First-principles data

| crystal | space group | system | method | remark | result |
|---|---|---|---|---|---|
| Ag2Cu4La | I4/mmm, tetragonal | - | PET-OMAD-S (machine-learned potential) | - | modulus of rigidity (Hill average) 28.14 GPa; polycrystalline Young's modulus (Hill) 77.12 GPa; elastic stiffness coefficient c11 147.9 GPa; elastic stiffness coefficient c12 82.96 GPa; elastic stiffness coefficient c13 63.92 GPa; elastic stiffness coefficient c33 176.8 GPa |
| In3GaP3Sb | Pmm2 | - | PET-OMAD-S (machine-learned potential) | - | Debye temperature Θ_D from the average sound velocity 260.0 K |
| MgBaC2O6 | R-3, rhombohedral | on the lattice of SrMgC2O6 | r2SCAN | without LO-TO splitting | top zone-centre optical mode 1502 cm-1 |
| GaCd2NaSe2S2 | Fmm2, orthorhombic | - | PBEsol | - | mean clamped-ion dielectric constant 6.019; mean long-wavelength refractive index 2.453 |
| Zn2HgCdSe4 | P3m1, trigonal | - | PBEsol | without LO-TO splitting | top zone-centre optical mode 224 cm-1 |
| Al5GaN5Sb | R3, rhombohedral | - | SG4 | - | CBM effective mass 0.19 m_e |
| Al3In3Sb5As | P3m1, trigonal | - | PET-OMAD-S (machine-learned potential) | - | mean atomic volume 30.7 Å³/atom |
| Rh5Ti | Cmmm, orthorhombic | - | HSE06 | without LO-TO splitting | top zone-centre optical mode 270 cm-1 |